formula & space group & method & result \\
\hline
Rb3K3PuBr8 & R-3m & r²SCAN+rVV10 & theoretical least direct gap 0.17 eV \\
RbICl6 & C2/c & HSE06 hybrid DFT & theoretical least direct gap 3.03 eV; theoretical band gap with spin-orbit coupling 2.56 eV; theoretical least direct gap with spin-orbit coupling 2.70 eV \\
TaPbF7 & P21/m & HSE06 hybrid DFT & theoretical least direct gap 6.96 eV; theoretical band gap with spin-orbit coupling 6.34 eV; theoretical least direct gap with spin-orbit coupling 6.63 eV \\
Pb5SeS4 & C2/m & HSE06 hybrid DFT & theoretical least direct gap 0.79 eV; theoretical band gap with spin-orbit coupling 0.27 eV; theoretical least direct gap with spin-orbit coupling 0.27 eV \\
Ag4BrF3 & Cmmm & HSE06 hybrid DFT & theoretical least direct gap 0.97 eV; theoretical band gap with spin-orbit coupling 0.95 eV; theoretical least direct gap with spin-orbit coupling 0.95 eV \\
Bi2Ge2O7 & C2/m & HSE06 hybrid DFT & theoretical least direct gap 3.16 eV; theoretical band gap with spin-orbit coupling 2.77 eV; theoretical least direct gap with spin-orbit coupling 2.77 eV \\
Au3SbS3 & R3c & HSE06 hybrid DFT & theoretical least direct gap 2.32 eV; theoretical band gap with spin-orbit coupling 1.91 eV; theoretical least direct gap with spin-orbit coupling 2.11 eV \\
HgPbBaO2Br2 & Cm & HSE06 hybrid DFT & theoretical least direct gap 3.86 eV; theoretical band gap with spin-orbit coupling 3.59 eV; theoretical least direct gap with spin-orbit coupling 3.65 eV \\